DFT results

According to DFT (r2SCAN), Mg3PdAg2 (P4/mmm, #123) has a formation energy of -0.4 eV/atom.
According to DFT (r2SCAN), Mg4Pd3Pt (R-3m) has an optical dielectric constant (real part, 633 nm) of -11 and an imaginary relative permittivity (2nk) at 633 nm of 10.